DFT results

Cd5BeS3Se3 (P3m1) | PBEsol | volume 25 Å³ per atom